Simulation summary

Formula	Space group	Case	Method	ε_s
CsCaLaCl6	P312	-	DFT-r2SCAN	6
ordered In0.25Al0.75P0.75As0.25	Pmm2	+0.75% isotropic strain within the (001) plane	DFT-PBEsol	12
SiN2	Pa-3	-1% uniaxial strain along [111]	r²SCAN+D3(BJ)	10
K2PtSe2	Immm	-	DFT-r2SCAN	9